Task: estimate the r²SCAN+rVV10//rev-vdW-DF2 result for Mo(OH)Cl₄* dissociating to MoCl₄* + OH* on Mo/Si-terminated tetragonal MoSi₂ (110) (remark: this method puts whole depositions too far uphill).
Answer: reaction energy (each species adsorbed separately) -0.44 eV

Q: What does ωB97X-D3(BJ) give for the reactant complex of the gas-phase oxidative addition Ir(C2H4)(acac) + CH3OH → IrH(C2H4)(CH3O)(acac) (singlet; acac: acetylacetonate)?
A: The O-H distance (bond that the reaction breaks) is 0.97 Å, the O-H Mayer bond order (bond that the reaction breaks) is 0.94, the Ir-O distance (bond that the reaction forms) is 2.12 Å, the Ir-O Mayer bond order (bond that the reaction forms) is 0.36, the Ir-H distance (bond that the reaction forms) is 2.54 Å and the Ir-H Mayer bond order (bond that the reaction forms) is 0.00.

Task: estimate the harmonic transition-state theory on optB88-vdW//rev-vdW-DF2 result for the surface reaction CH₃CH₂I(ads) → CH₂CH₂I(ads) + H(ads) on Rh(111) precovered with 1.9 ethylcyclopentadienyl groups per nm² (A = 1.57 nm²) (remark: the same calculation in rev-vdW-DF2 missed its lab check on clean surfaces' barriers; the barrier may be too high, as the path starts above the reactants' lowest state; any barrier to entering the layer is left out; only an estimate, as no saddle converged; may be too fast, as any rise to the separated fragments isn't counted; a reactant or product has no intact minimum; further bonds break past the saddle).
Answer: log10 of the reaction probability per collision from the gas (300 °C, if the layer doesn't block it) -2.3

Q: What does HSE06 (partly with r²SCAN force constants) + T-matrix and Boltzmann transport give for the As_O defect in indium gallium zinc oxide (ZnInGaO₄) (R3m, #160) (ordered model, neutral defect with 1 unpaired electron, O site with 1 Ga and 3 Zn nearest neighbors, defect density 1e20 cm⁻³, orientational average) (remark: the same calculation in r2SCAN missed its lab check; leaves out scattering by the defect's spin or reorientation; the real, disordered material conducts heat much less well)?
A: The lattice thermal conductivity at 200 K is 20.2 W/(m K), the lattice thermal conductivity at 400 K is 10.7 W/(m K) and the lattice thermal conductivity at 600 K is 7.56 W/(m K).

Q: What does HSE06 on r²SCAN geometries give for an O atom (bonded to 2 In and 1 Ga at 1.93 to 2.12 Å) in a-InGaZnO (In:Ga:Zn = 2:3:1) (sample 6, generated by quenching, no defect introduced) (remark: such values missed their lab check; a learned potential made the glass)?
A: The quadrupole coupling C_Q of ¹⁷O is 3.40 MHz.

Q: What does r2SCAN give for Sb migration by the interstitial mechanism in TaSi2 (P6222)?
A: The Bader charge of Sb (at the transition state) is -0.50 e, the magnetic moment of Sb (at the transition state) is 0 μB, the relaxation volume (at the transition state) is 29.8 Å³, the shortest Sb-Si distance (at the transition state) is 2.48 Å and the shortest Sb-Ta distance (at the transition state) is 2.60 Å.

Q: What does LAK on r²SCAN geometries give for a Zn atom (bonded to 5 O; 4.00 Å from the defect) at an O vacancy (charge 0; the missing O was bonded to 2 Ga and 2 Zn; nearest metals Ga at 1.3 Å, Zn at 1.8 Å, Zn at 2.0 Å, Ga at 2.4 Å and Ga at 3.2 Å) in amorphous In-Ga-Zn oxide (In:Ga:Zn = 1:2:1) (remark: such values missed their lab check; a learned potential made the glass; includes a lasting rearrangement of the glass)?
A: The quadrupole coupling C_Q of ⁶⁷Zn is 8.0 MHz.

Q: What does rev-vdW-DF2 give for the band of the Si-O stretch of O bonded to Al and Si (mixed with the Al-O stretch of O bonded to Al and Si; one mode per cell) at the reacting site before the step Al-O-H* + Hf(NMe2)4 → Al-O-Hf(NMe2)3* + HNMe2 (earlier: AlMe3 monomer binds at O-H and loses Me as CH4, then H2O replaces the grafted group's Me with OH, releasing CH4 (twice)) on α-cristobalite SiO₂(101) surface with 4.9 single silanol groups per nm² (simulation cell of 1.6 nm²) (remark: not checked against measurements)?
A: The infrared intensity (per cell, field normal to the surface) is 140 km/mol.

Task: estimate the RPBE on r²SCAN+rVV10 geometries result for a wurtzite Al₀.₆₇Sc₀.₃₃N(0001) capacitor with short-circuited Mo(110) electrodes (8 cation planes thick, ordered alloy with zigzag chains of the rarer cation, bcc Mo strained to fit the film, single domain, with 1/3 F added for each outermost cation at its top interface, polarized toward the top interface) (remark: not checked against measurements; includes any change in the interface's reconstruction).
Answer: energy change from the stoichiometric interface (relative to F2 at 0 K, uncorrected) -3.21 eV per F added

Q: What does binary-encounter-Bethe (BEB) theory on Hartree-Fock orbitals with an ωB97M-V threshold give for gaseous Pd(NH2)(acac) (name: (acetylacetonato)(amido)palladium) (remark: not checked against measurements)?
A: The total electron-impact ionization cross section at 10 eV is 0.362 Å², the total electron-impact ionization cross section at 12 eV is 1.02 Å², the total electron-impact ionization cross section at 15 eV is 2.54 Å², the total electron-impact ionization cross section at 20 eV is 6.54 Å², the total electron-impact ionization cross section at 30 eV is 13.1 Å² and the total electron-impact ionization cross section at 50 eV is 19.1 Å².

Q: What does DD-PBE0 on HSE06 geometries give for F on O's site next to Ti on Hf's site in monoclinic HfO2 (P21/c) (charge 0, spin 1/2, on the O site with 3 Hf at a mean 2.08 Å, about C1 symmetry, nucleus: Ti with 6 O at 2.00 to 2.32 Å and 1 F at 2.21 Å, part of the defect and with the most spin) (remark: transition-metal guests' couplings missed their lab check; the orbital term is left out, and may be large)?
A: The axial ⁴⁷Ti hyperfine coupling b (A∥ = a + 2b) is 18.1 MHz.

Q: What does CCSD(T)//ωB97X-D3(BJ) give for gaseous P(NMe2)3 (name: tris(dimethylamino)phosphine) (remark: not checked against measurements)?
A: The vertical ionization energy is 7.60 eV and the adiabatic ionization energy is 6.78 eV.

Q: What does r2SCAN give for Fe on Ga's site at the As core of the Frank partial of vacancy type in GaAs (F-43m) (Burgers vector 1/3⟨111⟩, line along ⟨110⟩, fault plane (111), lowest core structure found, one defect per 16.0 Å of line) (remark: this method missed its lab check in Si)?
A: The binding energy to the dislocation (positive if they attract, charge 0) is 0.59 eV.

Task: estimate the HSE06 result for the Zn_Al–C_Al complex in alpha-alumina (charge-state-specific ground-state geometry) (remark: the supercell may bias an open shell's anisotropy; not checked against measurements).
Answer: change in formation energy at a hydrostatic volume change of -1.5% (charge -1, Fermi level at the valence band top) 119 meV, change in formation energy at a hydrostatic volume change of +1.5% (charge -1, Fermi level at the valence band top) -127 meV, change in formation energy at -2% biaxial strain in the (001) plane (charge -1, Fermi level at the valence band top) -74 meV, change in formation energy at +2% biaxial strain in the (001) plane (charge -1, Fermi level at the valence band top) -226 meV, change in formation energy at -1% strain under uniaxial stress along [100] in the most favourable orientation (charge -1, Fermi level at the valence band top) -25 meV and change in formation energy at +1% strain under uniaxial stress along [100] in the most favourable orientation (charge -1, Fermi level at the valence band top) -45 meV

Task: estimate the r²SCAN molecular dynamics result for one impact of a neutral 35 eV Ar atom on clean Mo(110) (0° off normal, aimed 0.1 Å from the uppermost Mo, initial line of flight 0.10 Å from top Mo and 1.47 Å from Mo at depth 2.1 Å, T_sub = 0 K, depth w.r.t. the uppermost host atom (+ below, − above)) (remark: one trajectory, not a mean).
Answer: kinetic energy of the projectile (at 1 fs) 35.03 eV, kinetic energy of the projectile (at 6 fs) 35.02 eV, kinetic energy of the projectile (at 11 fs) 34.91 eV, kinetic energy of the projectile (at 16 fs) 33.77 eV, kinetic energy of the projectile (at 21.4 fs) 20.91 eV and kinetic energy of the projectile (at 25.2 fs) 1.99 eV

Q: What does B3LYP-D4/C-PCM give for the first transition state in the aqueous cleavage of the Si-O bond of Si(OSiH3)(CH3)2-OSiH3 (a cluster model of a low-k organosilicate) by HF with H3PO4 (3 further explicit waters, etchant at 1 mol/L, its parts already together, associative path; at this point: Si-F forms and H transfer)?
A: The Si-O distance (bond to the leaving group) is 1.761 Å, the magnitude of the imaginary frequency is 121 cm-1, the Si-F distance (forming bond) is 2.153 Å and the angle between the forming bond and the bond to the leaving group is 173 degrees.

Q: What does HSE06 (relaxed in HSE06) + transition-state theory with r²SCAN prefactors give for a-In-Sn-Zn-O (In:Sn:Zn = 3:1:2) containing an H_i defect (S5 (145-atom structural model)) (remark: a learned potential made the glass; the activation energy is too high, to judge by measurements on In-Ga-Zn oxides)?
A: The activation energy of the defect's diffusivity (charge +1, 100 to 400 °C) is 1.10 eV and the log10 of the diffusivity's Arrhenius prefactor in cm²/s (charge +1, 100 to 400 °C) is -2.8.

Q: What does rev-vdW-DF2 give for the reaction Al(iPr-amd)(C2H5)2* → Al(iPr-amd)(C2H5)* + C2H5* on Al/Cu-terminated θ-CuAl2(101) (iPr-amd: N,N'-diisopropylacetamidinate)?
A: The Al-C distance in the transition state (breaking bond) is 2.25 Å, the magnitude of the transition state's imaginary frequency (rigid slab) is 411 cm-1, the net Bader charge on the adsorbate in the transition state is -0.39 e and the zero-point correction to the forward barrier is -0.02 eV.

Q: What does HSE06 on r²SCAN geometries give for In substituting for Ga at the Ga-core 60° perfect dislocation in gallium phosphide (GaP) (F-43m, #216) (Burgers vector 1/2⟨110⟩, line along ⟨110⟩, glide plane (111), core structure: glide set, with a 5/7 ring and a single period, one defect per 15.4 Å of line) (remark: not checked against measurements)?
A: The most stable charge state (at the core, Fermi level at mid-gap) is 0.00 e, the most stable charge state (in the bulk, Fermi level at mid-gap) is 0.00 e and the transition level above the bulk valence band (0/-1, at the core) is 1.46 eV.

Task: estimate the rev-vdW-DF2 result for palladium replacing one silicon atom 4.6 Å beneath the C54-phase TiSi₂(131) surface terminated by silicon and titanium (unit cell with a < b < c).
Answer: height of Pd above the clean surface's top atoms -4.49 Å, displacement of Pd from the lattice site 0.09 Å, distance from Pd to the nearest Si 2.53 Å, distance from Pd to the nearest Ti 2.63 Å, Bader charge of Pd -0.90 e and largest displacement of a host atom 0.13 Å

Task: estimate the binary-encounter-Bethe (BEB) theory on G0W0 levels//ωB97X-D3(BJ) result for gaseous Si(OH)2(OMe)2 (name: dihydroxydimethoxysilane) (remark: not checked against measurements).
Answer: total electron-impact ionization cross section at 12 eV 0.126 Å², total electron-impact ionization cross section at 15 eV 1.27 Å², total electron-impact ionization cross section at 20 eV 4.33 Å², total electron-impact ionization cross section at 30 eV 9.41 Å², total electron-impact ionization cross section at 50 eV 14.2 Å² and total electron-impact ionization cross section at 70 eV 15.7 Å²

Q: What does HSE06 give for F_N in the TiN(001)/m-HfO₂(010)/TiN(001) stack with 7.5 excess O per nm² (site in the electrode's interface layer (interface 1), CN(Ti) = 5, 9.4×10¹³ cm⁻²) (remark: one site in one model)?
A: The Bader charge of the F atom is -0.84 e.

Q: What does PBE0-D3(BJ)//ωB97X-D3(BJ) give for the gas-phase ligand exchange TiH2Br2 + BH3 → TiH3Br + BH2Br (remark: not checked against measurements)?
A: The reaction enthalpy at 298 K is 117.0 kJ/mol.

Q: What does r2SCAN give for an In atom (bonded to 4 O; 3.18 Å from the defect) at interstitial H (charge +1; as a hydroxyl; nearest metals In at 2.7 Å, In at 2.7 Å, In at 2.7 Å, In at 3.2 Å and In at 3.8 Å) in amorphous In2O3 (remark: such values missed their lab check, which had only other elements; a learned potential made the glass; the structure isn't a minimum in HSE06)?
A: The quadrupole coupling C_Q of ¹¹⁵In is -135 MHz and the field-gradient asymmetry η is 0.68.

Q: What does harmonic transition-state theory on RPBE//rev-vdW-DF2 give for O₂* → 2 O* on Cp-precovered Ir(111) (1.9 Cp/nm²) (A = 1.61 nm²) (remark: an adsorbed state may be short-lived; the layer has a lower arrangement that the search missed)?
A: The log10 of the forward rate constant in s⁻¹ (200 °C) is 12.5, the log10 of the forward rate constant in s⁻¹ (300 °C) is 12.6 and the log10 of the forward rate constant in s⁻¹ (400 °C) is 12.7.

Task: estimate the transition-state theory on RPBE//r²SCAN+rVV10 result for the reaction OH* + H2O2 → OOH* + H2O (surface group's replacement) on hydroxylated anatase TiO₂(001) (4.7 terminal OH nm⁻²) (surface supercell of 1.28 nm²) (remark: not checked against measurements; a higher saddle may lie on the way).
Answer: log10 of the rate of crossing the barrier in s⁻¹ (from the gas at 1 Torr, per free site, 100 °C) -9.6, log10 of the rate of crossing the barrier in s⁻¹ (from the gas at 1 Torr, per free site, 200 °C) -7.4, log10 of the rate of crossing the barrier in s⁻¹ (from the gas at 1 Torr, per free site, 300 °C) -5.9, log10 of the rate of crossing the barrier in s⁻¹ (from the gas at 1 Torr, per free site, 400 °C) -4.9, log10 of the rate constant of crossing the barrier in s⁻¹ (from the adsorbed state, 100 °C) -0.8 and log10 of the rate constant of crossing the barrier in s⁻¹ (from the adsorbed state, 200 °C) 2.1

Q: What does optB88-vdW on rev-vdW-DF2 geometries give for an ordered monolayer of the thiol C11H24S (R-SH → RS* + ½ H2, R = undecyl) on uncoated NiAl(110) substrate (remark: this kind of calculation missed its lab check)?
A: The packing density with the lowest energy per molecule (out of 3.46 and 4.33) is 3.46 molecules/nm².

Task: estimate the HISS result for a vacancy of B in BN (F-43m) (net spin 3 μB at charge 0 and 2 μB at charge -1) (remark: such values missed their lab check).
Answer: relaxation energy (charge 0, from the geometry of charge -1) 0.59 eV, Huang Rhys factor (charge 0, from the geometry of charge -1) 5.3, effective phonon energy (charge 0, along the 0/-1 configuration coordinate) 100 meV, relaxation energy (charge -1, from the geometry of charge 0) 0.62 eV, Huang Rhys factor (charge -1, from the geometry of charge 0) 5.2 and effective phonon energy (charge -1, along the 0/-1 configuration coordinate) 111 meV

Q: What does HSE06 on r²SCAN+rVV10 geometries give for an NbOI2-type monolayer of TaOI2 (relaxed from a polar start) (remark: not checked against measurements; it has no polar well)?
A: The valence band maximum relative to the vacuum above (at X) is -5.651 eV and the conduction band minimum relative to the vacuum above (at Y) is -3.834 eV.

Q: What does r2SCAN give for osmium impurity atoms dissolved in ScAl (Pm-3m, #221) (chemical potentials bounded by the elemental phases or spontaneous vacancy formation, competing compounds not considered) (remark: this method missed its lab check)?
A: The equilibrium activation energy of diffusion by Al vacancies, from its most stable site (Sc-rich) is 3.31 eV and the equilibrium activation energy of diffusion by Al vacancies, from its most stable site (Al-rich) is 4.30 eV.

Q: What does HSE06 give for vanadium (V, which isn't a vacancy) on Si's site next to interstitial F in 4H-SiC (P63mc) (4H polytype, charge -1, spin 1/2, on the hexagonal site of Si, about Cs symmetry) (remark: a mean over unlike nuclei or directions)?
A: The net spin on all the C atoms is -0.10 electrons, the net spin on all the F atoms is 0.01 electrons, the net spin on all the Si atoms is 0.06 electrons and the net spin on all the V atoms is 1.04 electrons.

Q: What does r²SCAN+rVV10//rev-vdW-DF2 give for the reaction HCOOH* → HCOO* + H* on Ru(0001) precovered with 2.9 PF3 per nm² (1.02 nm² cell) (remark: not checked against measurements)?
A: The reaction energy (each species adsorbed separately) is -1.13 eV.